PBE gives the (010) surface of HfZrO4 (space group Pmmn) (3.5 Å film) (remark: doubtful: it includes the strain energy of another functional's geometry) a γ_surf of 0.87 J m-2.
r2SCAN predicts that O substituting for N (O_N) (next to 5 Mo and 1 W) in WMo3N4 (space group Fmm2, no. 42) (1 out of 12) (remark: doubtful: it includes the strain energy of another functional's geometry) has a substitutional energy of -0.41 eV.